Calculated properties

Within LAK, Zr2WMoN4 in Cm is found to have a density of states N(E) averaged over approximately EF ± 0.2 eV of 0.277 states/eV per atom.

A 2D form of BiTeI (under an in-plane biaxial strain of -1%) was studied in HSE03 (remark: doubtful), where its E_vac − E_CBM equals 4.1 eV.

Hg2O in Pn-3m (at 2 GPa) was studied in LDA (remark: doubtful), where its density of states N(E) averaged over approximately EF ± 0.2 eV equals 0.259 states/eV per atom.

In experiments on LaCo5 (P6/mmm), the saturation moment per atom is 1.18 μB (CaCu5 type). CaCu5-type LaCo5 in P6/mmm was studied in LDA, where its magnetization M equals 1.1 Bohr magnetons per atom.

Li2TaNbO6 in C2/m was studied in LDA, where its cell volume per atom equals 11 Å³/atom.

KLuS2 in R-3m was studied in PBE, where its direction-averaged hole mass mh (harmonic mean) equals 0.511 m0.

Within r²SCAN, NbWTi2O8 in Cm is found to have a ΔEf of -2.8 eV atom⁻¹.

Within PET-OMat-S (machine-learned potential), PtNiSn2 in P-3m1 (remark: without LO-TO splitting) is found to have a highest-frequency Γ mode without LO–TO splitting of 226 cm-1.

Zr2NbCN2 in P-3m1 was studied in revTPSS, where its cell volume per atom equals 12 Å³/atom.

SnVSe4 in Pc was studied in LDA, where its magnetization M equals 0.2 Bohr magnetons per atom.

Within HSE06@PBE, BaSrZr2O6 in Pmm2 is found to have a theoretical electronic band gap of 5.1 eV.

CaZn3O4 in Amm2 (+2% biaxial strain in the (010) plane) was studied in PBEsol, where its me* equals 0.22 m0.

Within PET-OMat-S (machine-learned potential), MnRuCo2Ni4 in Pmm2 is found to have a bulk modulus of 173 GPa.

YIn4N5 in I4/m was studied in PBEsol, where its theoretical electronic band gap equals 0.6 eV.

Ti3CN2 in Immm was studied in PET-OMat-S (machine-learned potential), where its lowest zone-center optical phonon frequency (negative if imaginary) equals 236.2 cm-1.

Within PBEsol, Pb2Si3C3Sn2 in R3m (remark: doubtful: it includes the strain energy of another functional's geometry) is found to have a ΔEf of 0.4 eV atom⁻¹.

Ga3InAlN5 in Cm was studied in r²SCAN, where its density equals 7.061 g/cm3, its nearest-neighbor distance averaged over all atoms equals 2.045 Å, its lattice parameter a equals 9.558 Å, its lattice parameter b equals 4.321 Å, its unit-cell parameter c equals 6.767 Å and its lattice parameter β (conventional cell) equals 134.9 deg.

Nb8CN7 in C2/m (+0.5% [100] uniaxial strain) was studied in optB88-vdW, where its density of states N(E) averaged over approximately EF ± 0.4 eV equals 0.285 states/eV per atom.

Within PET-OMAD-S (machine-learned potential), Zn3Hg3S3TeSe2 in P31m is found to have a modulus of rigidity (Hill average) of 19.22 GPa, a VRH Young's modulus of 51.88 GPa, an elastic stiffness c11 of 82.33 GPa, an elastic stiffness c12 of 46.06 GPa, an elastic stiffness c13 of 38.95 GPa and an elastic stiffness c33 of 106.2 GPa.

ordered Sn0.5Ge0.5 in I-4m2 (P = 6 GPa) was studied in r²SCAN, where its cell volume per atom equals 21 Å³/atom.

Within PBE, Zr3CN in R3c (+1% isotropic strain within the (0001) plane) is found to have a theoretical electronic band gap of 0.0 eV.

TaVO5 in I4mm was studied in TPSS (remark: doubtful: it includes the strain energy of another functional's geometry), where its ΔEf equals -2.4 eV atom⁻¹.

Within PET-OMat-S (machine-learned potential), In5Al2N7 in C2 (+0.8% isotropic strain within the (001) plane) is found to have a cell volume per atom of 14 Å³/atom.

Within PBE0@PBE, Mg2GeSiN4 in P21 (-1% biaxial strain in the (010) plane) is found to have a theoretical electronic band gap of 5.7 eV.